ordered MoS0.5Se1.5 in No. 164, neutral S self-interstitial (S_i), relative to the pure elements, supercell of 36 atoms by r²SCAN+rVV10 (remark: doubtful: it includes the strain energy of another functional's geometry) -> energy of formation 2.1 eV
ZrIrNi2Si4 in No. 6 by PET-OMat-S (machine-learned potential) -> Debye temperature derived from elastic moduli 387.3 K
(11-20)-oriented Be2YNbSi2 surface in No. 164, slab thickness = 5.6 Å by PBE -> density of states N(E) averaged over approximately EF ± 0.2 eV 0.578 states/eV per atom
(11-20)-oriented Ga2AlAs2Sb surface in No. 156, slab thickness = 6.3 Å by PBE+D3(BJ) -> ionization potential (IP) 5.0 eV
(10-10)-oriented MgZn5O6 surface in No. 157, slab thickness = 14.6 Å by PBEsol -> ionization potential (IP) 6.3 eV
(001)-oriented B20 nickel monosilicide surface in No. 198, slab thickness = 4.5 Å by r2SCAN -> electron work function 4.8 eV; vs measured: NiSi (Pnma): work function 4.84 eV (approximate value)
Sb2SSeTe in No. 6, atomically thin sheet, 1 ML by HSE06@PBE (remark: doubtful) -> electron affinity χ 4.2 eV
(001)-oriented MoAlB MAB phase surface, slab thickness = 4.6 Å by r2SCAN -> density of states N(E) averaged over approximately EF ± 0.2 eV 0.615 states/eV per atom
(11-20)-oriented InGaS3 surface in No. 161, slab thickness = 12.7 Å by r²SCAN+D3(BJ) (remark: doubtful: the cells may differ in a second way, such as a distortion that only some of them made, so their differences needn't come from the stated change) -> γ_surf 0.4 J/m^2
Ca2SiCO6 in No. 155, Mg substituting for Ca (MgCa), 1/8 substitution by SevenNet-l3i5 (machine-learned potential) -> substitution energy E_sub 1.5 eV
RuCoPtNi in P4mm by MACE-MPA-0 (machine-learned potential) -> elastic stiffness c44 129.8 GPa, Poisson's ratio (Voigt–Reuss–Hill average) 0.289, longitudinal wave speed cL in a polycrystal 5.242 km/s, transverse elastic wave velocity in the polycrystal 2.856 km/s, Debye temperature derived from elastic moduli 404.2 K
NaMnP in P4/nmm, S substituting for P, 12.5% S by PBE -> density of states N(E) averaged over approximately EF ± 0.4 eV 0.595 states/eV per atom, degree of spin polarisation around EF -18.63 %, net spin magnetisation per cell 11.18 Bohr magnetons, max. atomic spin moment ms 1.517 Bohr magnetons
PbGe2Si9C12 in No. 156 by GFN1-xTB (tight binding) -> Hill-averaged shear modulus GH 123.5 GPa, polycrystalline Young's modulus (Hill) 304.8 GPa, highest phonon frequency at q = 0 for the cell used in the calculation 756.2 cm-1, energy of mixing ΔE_mix (reference states: PbSi3C4 and GeSi3C4, both in space group P-43m) -6.567 meV/atom, Poisson's ratio (Voigt–Reuss–Hill average) 0.234, longitudinal wave speed cL in a polycrystal 8.995 km/s
ordered Cd0.8Hg0.2Te in No. 160 by MACE-MPA-0 (machine-learned potential) -> enthalpy of formation -0.4 eV per atom
In2GaN3 in No. 156, neutral In on the Ga site (InGa) (site 2 of 2), relative to the pure elements, supercell of 36 atoms by PET-OMat-S (machine-learned potential) -> energy of formation 0.6 eV
Ca3Hg3As2P in No. 189 by revPBE+D3(BJ) -> density of states N(E) averaged over approximately EF ± 0.4 eV 0.370 states/eV per atom